{"formula": "m-hafnia", "case": "Ba incorporated on the Hf sublattice (BaHf), q = -1, S = 1/2, approximately C1 symmetry", "xc": "DD-PBE0 on HSE06 geometries", "remark": "this charge is never the stable one", "integrated spin density summed over all Ba sites [electrons]": 0.02, "integrated spin density summed over all Hf sites [electrons]": -0.03, "integrated spin density summed over all O sites [electrons]": 1.00}